Rb₂Li₂SeTe (P4mm, tetragonal), in the K₂Li₂SeTe lattice / PBEsol (remark: without LO-TO splitting) / highest phonon wavenumber at q = 0 (without LO–TO splitting): 363 cm-1
NaBTiO₄ (I-4, tetragonal) / PET-OMat-S (machine-learned potential) (remark: without LO-TO splitting) / highest phonon wavenumber at q = 0 (without LO–TO splitting): 944 cm-1
Sc₃AlN₄ (I4/mmm, tetragonal), under 5 GPa / PBEsol (remark: without LO-TO splitting) / highest phonon wavenumber at q = 0 (without LO–TO splitting): 613 cm-1
WMoO₆ (R3m, rhombohedral), under uniaxial strain of +1% in the [0001] direction / PET-MAD-S 1.6 (machine-learned potential) (remark: without LO-TO splitting) / highest phonon wavenumber at q = 0 (without LO–TO splitting): 1030 cm-1